First-principles data

Formula; Space group; Functional; Result
La6Cu2Al; No. 71; r²SCAN; "states at the Fermi level per eV per atom of its element (La 5d) 1.33; states at the Fermi level per eV per atom of its element (La 4f) 0.14; states at the Fermi level per eV per atom of its element (Cu 3d) 0.12; states at the Fermi level per eV per atom of its element (Al 3p) 0.43"
LaP7; No. 14; r2SCAN shifted to the HSE06 gap; "theoretical onset above band gap 0.23 eV; onset of direct absorption at 10 per μm 2.25 eV; direct absorption at 589 nm 4.1 per μm; efficiency of an ideal solar cell 0.5 μm thick by direct absorption 24.9 %"
Bi2MnInO6; No. 1; r2SCAN+U; bulk modulus 90 GPa
TaMoRhPt; Pmmm; r²SCAN; "plasma frequency 6.21 eV; rms Fermi velocity 7.22 ×10⁵ m/s; resistivity times mean free path 9.48 ×10⁻¹⁶ Ω m²; lowest plasma frequency 5.97 eV; highest plasma frequency 6.46 eV; resistivity times mean free path along best axis 8.82 ×10⁻¹⁶ Ω m²"
K3YNp2Te6; C2/m; r2SCAN+rVV10; "electrons per atom (filled shells, K 3p) 6.0; band centre from the valence band top (filled shells, K 3p) -14.18 eV; electrons per atom (filled shells, Y 4d) 1.8; electrons per atom (filled shells, Np 6d) 1.9; electrons per atom (filled shells, Np 5f) 4.2; band centre from the valence band top (filled shells, Np 5f) -0.53 eV"
RuSbO4; No. 109; HSE06; theoretical least direct gap 1.92 eV
Sr2CaAg3Bi4; No. 115; r2SCAN+rVV10; "reflectance (450 nm) 46 %; reflectance (550 nm) 45 %; reflectance (633 nm) 40 %; reflectance (650 nm) 39 %"
Au2SnTe3; No. 44; r2SCAN+rVV10; "band centre from the Fermi level (filled shells, Te 5s) -12.07 eV; electrons per atom (filled shells, Te 5p) 4.3; band centre from the Fermi level (filled shells, Te 5p) -3.61 eV"
FeCo4Zn2; No. 65; r²SCAN; states at the Fermi level 0.63 per eV per atom
Be4MnSe5; No. 82; r2SCAN shifted to the HSE06 gap; "refractive index at 589 nm (across c) 2.40; refractive index at 589 nm (along c) 2.41"
Nb2Co2AlBi; I-42d; r²SCAN; "field gradient Vzz (Nb) -4.13 ×10²¹ V/m²; field gradient's asymmetry (Nb) 0.88; quadrupole coupling size (Nb) 31.9 MHz; highest NQR line (Nb) 4.98 MHz; field gradient Vzz (Co) 4.55 ×10²¹ V/m²; field gradient's asymmetry (Co) 0.95"
La3Mg2In; No. 123; r²SCAN; states at the Fermi level 1.16 per eV per atom
TlCuPdCl5; No. 15; r2SCAN+U+rVV10; formation energy -0.77 eV/atom
Ta2Ru5SiB2; No. 127; r²SCAN; "nearest neighbours (Ru–B) 2.17 Å; nearest neighbours (Ru–Si) 2.52 Å; nearest neighbours (Ta–B) 2.58 Å"
La6Fe; No. 62; r²SCAN; "magnetisation 0.089 T; spin polarisation at Fermi level -3 %"
TaFe4Ir; No. 216; r²SCAN; "sizes of spin moments (with spin-orbit coupling, Ta) 0.50 μB; sizes of spin moments (with spin-orbit coupling, Fe) 2.61 μB; sizes of spin moments (with spin-orbit coupling, Ir) 0.62 μB; net spin moment (with spin-orbit coupling) 9.97 μB per formula unit"
PdSn3; No. 64; r²SCAN; "interband ε2 (0.5 eV) 111; interband ε2 (0.75 eV) 79; interband ε2 (1 eV) 62; interband ε2 (1.25 eV) 52; interband ε2 (1.5 eV) 45; interband ε2 (2 eV) 34"
InAsF6; No. 148; r²SCAN; bulk modulus 20 GPa
Rb2PbP2O7; C2/c; r2SCAN shifted to the HSE06 gap with spin–orbit coupling; "onset of direct absorption at 1 per μm 5.33 eV; theoretical onset above band gap 0.17 eV; onset of direct absorption at 10 per μm 5.39 eV; direct absorption at 589 nm 0.00 per μm; efficiency of an ideal solar cell 0.5 μm thick by direct absorption 0.0 %"
NdZnSbO; No. 129; r²SCAN; "mean Bader basin volume (Nd) 18.7 Å³; mean Bader basin volume (Zn) 15.7 Å³; mean Bader basin volume (Sb) 35.1 Å³; mean Bader basin volume (O) 13.8 Å³"
YGa2Al; No. 62; r²SCAN; "electrons per atom (filled shells, Y 4d) 2.1; band centre from the Fermi level (filled shells, Y 4d) -2.48 eV; electrons per atom (filled shells, Ga 4s) 1.0; band centre from the Fermi level (filled shells, Ga 4s) -7.38 eV; electrons per atom (filled shells, Ga 4p) 2.3; band centre from the Fermi level (filled shells, Ga 4p) -3.45 eV"
NiTi4O4(PO4)4; No. 14; r2SCAN+U; "other spins edge below the valence band top 0.11 eV; other spins edge above the conduction band bottom 2.35 eV"
SrTi2Pt2; I4/mmm; r²SCAN; bulk modulus 110 GPa
Sr6Ca2Mn5Fe3O24; P2; r2SCAN+U; "mean Bader basin volume (Sr) 14.6 Å³; mean Bader basin volume (Ca) 11.6 Å³; mean Bader basin volume (Mn) 6.6 Å³; mean Bader basin volume (Fe) 6.6 Å³; mean Bader basin volume (O) 11.5 Å³"
ScPtAlSi; No. 12; r²SCAN; "electrons per atom (filled shells, Sc 3d) 1.9; band centre from the Fermi level (filled shells, Sc 3d) -2.66 eV; electrons per atom (filled shells, Pt 5d) 9.0; band centre from the Fermi level (filled shells, Pt 5d) -4.91 eV; electrons per atom (filled shells, Al 3p) 2.4; band centre from the Fermi level (filled shells, Al 3p) -3.99 eV"
Ca2Pt3GaGe4; No. 115; r²SCAN; "plasma frequency 5.11 eV; rms Fermi velocity 7.14 ×10⁵ m/s; resistivity times mean free path 14.0 ×10⁻¹⁶ Ω m²; lowest plasma frequency 3.90 eV; highest plasma frequency 5.62 eV; resistivity times mean free path along best axis 11.8 ×10⁻¹⁶ Ω m²"
CaCoGa; No. 129; r²SCAN; "nearest neighbours (Co–Ga) 2.44 Å; nearest neighbours (Ca–Co) 2.99 Å"
MgPd4Sb; No. 65; r²SCAN; "shear modulus 25.8 GPa; Young's modulus 73.0 GPa; Poisson ratio 0.41; density 9.84 g/cm³; hydrostatic bulk modulus 140 GPa; universal anisotropy index 25"
Rb8OBr3Cl3; No. 166; r2SCAN+rVV10; "mean Bader charge (Rb) 0.82 e; mean Bader charge (O) -1.50 e; mean Bader charge (Br) -0.84 e; mean Bader charge (Cl) -0.86 e"
LiNbIrIn; No. 216; r²SCAN; formation energy -0.52 eV/atom
SbP; C2/m; r2SCAN+rVV10; "nearest neighbours (P–P) 2.21 Å; nearest neighbours (Sb–P) 2.57 Å"
nickel aluminum oxide (NiAl2O4); No. 74; r2SCAN+U; "largest spin moment within a sphere 1.68 μB; best other order less best altermagnet -12 meV per magnetic atom"